Calculations on paraelectric strontium bismuth tantalate (space group I4/mmm) (-3% equibiaxial strain in (001), other strain components zero) with r²SCAN yield a hole effective mass (harmonic mean over directions) of 1.640 m0, a strain energy of 37.21 meV/atom and a mean in-plane normal stress in the tension-positive convention of -15.23 GPa.
With GGA-PBEsol, we obtain for SnAl2Ga2O8 (space group C2/m) (-1% isotropic strain within the (001) plane) (remark: doubtful) a hole effective mass (harmonic mean over directions) of 2.696 m0.
Calculations on Ca2Bi2Se5 (space group P-3m1) (on the lattice of Pb2Bi2Se5) with rev-vdW-DF2 yield a hole effective mass (harmonic mean over directions) of 0.660 m0.
Calculations on ordered Ge0.5Si0.5O2 (space group P2_1) (at a pressure of 2 GPa) with GLLB-SC (remark: doubtful) yield a hole effective mass (harmonic mean over directions) of 3.311 m0.
Calculations on Pb2Nb2O7 (space group Fd-3m) (-2.4% biaxial strain in the (001) plane) with GGA-PBEsol (remark: doubtful) yield a hole effective mass (harmonic mean over directions) of 1.412 m0.
Calculations on CaPbZrTiO6 (space group Pm) (+3% biaxial strain in the (010) plane) with GGA-PBEsol (remark: doubtful) yield a hole effective mass (harmonic mean over directions) of 1.698 m0.
With DFT-LDA, we obtain for CdI2-type magnesium iodide a hole effective mass (harmonic mean over directions) of 0.500 m0.
With GGA-PBE, we obtain for Ga2Al5As7 (space group C2) (C2 order with 48% unlike pairs) a hole effective mass (harmonic mean over directions) of 0.201 m0.
With LAK, we obtain for LiBiV4O12 (space group P-1) (at 7.5 GPa) a hole effective mass (harmonic mean over directions) of 0.887 m0.
Calculations on delafossite AgInO2 (space group R-3m) with r²SCAN (remark: doubtful) yield a hole effective mass (harmonic mean over directions) of 0.981 m0.
With DFT-LDA, we obtain for ordered GeS0.25Se0.75 (space group Pmc2_1) (uniaxially strained by -1% along [100]) a hole effective mass (harmonic mean over directions) of 0.354 m0.
With revTPSS, we obtain for W4SeTe7 (space group P3m1) (-3% uniaxial strain along [1-100], other dimensions held) (remark: doubtful) a hole effective mass (harmonic mean over directions) of 0.623 m0.
Calculations on anti-Ruddlesden-Popper Sr4P2O (+4.5% isotropic strain within the (001) plane) with DFT-LDA yield a hole effective mass (harmonic mean over directions) of 0.422 m0.
Calculations on MgZn3O4 (space group P3m1) with GGA-PBE yield a hole effective mass (harmonic mean over directions) of 0.794 m0.
Measurements on SnS (Pnma) find a hole mass of 0.95 m_e (orthorhombic, density-of-states). Calculations on alpha-SnS (space group Pnma) with DFT-LDA (remark: doubtful) yield a hole effective mass (harmonic mean over directions) of 0.115 m0.
Calculations on KH2PO3Te (space group Cm) (uniaxially strained by -1.2% along [010]) with SCAN (remark: doubtful) yield a hole effective mass (harmonic mean over directions) of 1.732 m0.